Simulation summary

transition-state theory on r²SCAN+rVV10 (no better than guessing on published processes) gives the initial uptake of RuO4 with no inhibitor on bare Ru(0001) versus β-Si3N4(0001) with 6.0 Si-H and 6.0 NH per nm² (precursor at 10 Pa) (remark: this method missed its lab check on sticking probabilities; first steps on ideal surfaces, not a film's selectivity; this approach missed its lab check on selectivity; uptake on Ru(0001) may be too high) a log10 uptake-rate ratio, Ru(0001) vs. H-terminated Si3N4, at 150 °C of 1.4, a log10 uptake-rate ratio, Ru(0001) vs. H-terminated Si3N4, at 250 °C of 1.7 and a log10 uptake-rate ratio, Ru(0001) vs. H-terminated Si3N4, at 350 °C of 1.9.